rev-vdW-DF2 predicts that the BHCl2 adsorbate on Co(0001) has a shortest bond from adsorbate Cl to surface Co of 2.40 Å, a shortest bond from adsorbate B to surface Co of 2.03 Å, a shortest bond from adsorbate H to surface Co of 1.69 Å, a Cl-B bond length within the adsorbate of 1.88 Å and a B-H bond length within the adsorbate of 1.30 Å.